Q: What does HSE06 give for chlorine incorporated on the boron sublattice in CrB-type niobium monoboride (1/14 substitution)?
A: The ΔE_sub is 5.9 eV.